With ωB97M-V/SMD//B3LYP-D4, we obtain for the first saddle point for aqueous HF/HCl cleavage of the Si-N bond of Si(OH)₂F-NHSiH₃, a cluster model of SiN_x, with HF as the etchant (3 further explicit waters, etchant at 1 mol/L, its parts already together, associative path; at this point: Si-F forms) a Si–N(leaving group) Wiberg bond index of 0.56, an IAO partial charge of the central Si of 1.96 e, a q_IAO(leaving N) of -0.97 e and a Wiberg bond index of the forming Si–F bond of 0.15.
Calculations on the first intermediate in the aqueous cleavage of the Si-N bond of Si(SiH3)2(NH2)-NHSiH3 (a cluster model of silicon-rich nitride) by water (helped by H3PO4) (3 further explicit waters, etchant at 1 mol/L, associative path; at this point: adduct) with ωB97M-V/SMD//B3LYP-D4 yield a Si–N(leaving group) Wiberg bond index of 0.77, an IAO partial charge of the central Si of 0.93 e, a q_IAO(leaving N) of -1.15 e and a Wiberg bond index (WBI) for the new Si-O bond of 0.45.
Calculations on the first intermediate of Si-N bond cleavage by NH₃ in the silicon nitride cluster model Si(NHSiH₃)₃-NH₂ in water (3 further explicit waters, etchant at 1 mol/L, associative path; at this point: adduct) with ωB97M-V/SMD//B3LYP-D4 yield a Si–N(leaving group) Wiberg bond index of 0.69, an IAO partial charge of the central Si of 1.68 e, a q_IAO(leaving N) of -0.99 e and a Wiberg bond index (WBI) for the new Si-O bond of 0.45.
With ωB97M-V/SMD//B3LYP-D4, we obtain for the first transition state of the OH⁻ (with N(CH₃)₄⁺) cleavage of the Si-N bond in Si(CH₃)(NH₂)₂-NHSiH₃, a cluster model of SiCN, in water (3 further explicit waters, etchant at 1 mol/L, its parts already together, associative path; at this point: Si-O forms) a Si–N(leaving group) Wiberg bond index of 0.76, an IAO partial charge of the central Si of 1.64 e, a q_IAO(leaving N) of -1.18 e and a Wiberg bond index of the forming Si–O bond of 0.16.
Calculations on the first transition state in the aqueous cleavage of the Si-N bond of Si(CH3)2(NH2)-NHSiH3 (a cluster model of SiCN) by HO2⁻ (keeping its O-O bond) (3 further explicit waters, etchant at 1 mol/L, associative path; at this point: Si-O forms) with ωB97M-V/SMD//B3LYP-D4 yield a Si–N(leaving group) Wiberg bond index of 0.65, an IAO partial charge of the central Si of 1.56 e, a q_IAO(leaving N) of -1.16 e and a Wiberg bond index of the forming Si–O bond of 0.18.
Calculations on the sixth intermediate in the aqueous cleavage of the Si-N bond of Si(NH2)2-NH in the ring Si(NH2)2NH(SiH2NH) (a cluster model of silicon nitride) by water (helped by H3PO4) (3 further explicit waters, etchant at 1 mol/L, associative path; at this point: adduct) with ωB97M-V/SMD//B3LYP-D4 yield a Si–N(leaving group) Wiberg bond index of 0.33, an IAO partial charge of the central Si of 1.75 e, a q_IAO(leaving N) of -0.96 e and a Wiberg bond index (WBI) for the new Si-O bond of 0.71.
Calculations on the first transition state in the aqueous cleavage of the Si-N bond of Si(OSiH3)2(NH2)-NHSiH3 (a cluster model of silicon oxynitride) by HO2⁻ (keeping its O-O bond) (3 further explicit waters, etchant at 1 mol/L, associative path; at this point: Si-O forms) with ωB97M-V/SMD//B3LYP-D4 (remark: the vibrations don't confirm a saddle) yield a Si–N(leaving group) Wiberg bond index of 0.78, an IAO partial charge of the central Si of 1.82 e, a q_IAO(leaving N) of -1.19 e and a Wiberg bond index of the forming Si–O bond of 0.08.
Calculations on the first intermediate in the aqueous cleavage of the Si-N bond of SiF3-NHSiF3 (a cluster model of silicon nitride) by F⁻ (3 further explicit waters, etchant at 1 mol/L, associative path; at this point: adduct) with ωB97M-V/SMD//B3LYP-D4 yield a Si–N(leaving group) Wiberg bond index of 0.71, an IAO partial charge of the central Si of 2.02 e and a q_IAO(leaving N) of -1.23 e.
With ωB97M-V/SMD//B3LYP-D4, we obtain for the second intermediate in the aqueous cleavage of the Si-N bond of Si(OH)2F-NHSiH3 (a cluster model of silicon nitride) by F⁻ with NH4⁺ (3 further explicit waters, etchant at 1 mol/L, its parts already together, associative path; at this point: adduct) a Si–N(leaving group) Wiberg bond index of 0.39, an IAO partial charge of the central Si of 1.94 e and a q_IAO(leaving N) of -0.94 e.
Calculations on the fourth transition state in the aqueous cleavage of the Si-N bond of Si(OPO(OH)2)(OH)2-NHSiH3 (a cluster model of nitride in phosphoric acid) by HF with H3PO4 (3 further explicit waters, etchant at 1 mol/L, its parts already together, associative path; at this point: Si-N breaks) with ωB97M-V/SMD//B3LYP-D4 yield a Si–N(leaving group) Wiberg bond index of 0.20, an IAO partial charge of the central Si of 1.95 e and a q_IAO(leaving N) of -0.98 e.
Calculations on Si(NH₂)₃-NHBH₂ + H2O + H₃PO₄ (aq), TS3 of Si-N hydrolysis, SiBN cluster model (3 further explicit waters, etchant at 1 mol/L, associative path; at this point: H transfer) with ωB97M-V/SMD//B3LYP-D4 yield a Si–N(leaving group) Wiberg bond index of 0.71, an IAO partial charge of the central Si of 1.78 e and a q_IAO(leaving N) of -0.95 e.
Calculations on the fourth intermediate in the aqueous cleavage of the Si-N bond of SiF3-NHSiH3 (a cluster model of silicon nitride) by water (2 further explicit waters, in pure water, associative path; at this point: adduct) with ωB97M-V/SMD//B3LYP-D4 yield a Si–N(leaving group) Wiberg bond index of 0.43, an IAO partial charge of the central Si of 2.01 e, a q_IAO(leaving N) of -0.94 e and a Wiberg bond index (WBI) for the new Si-O bond of 0.77.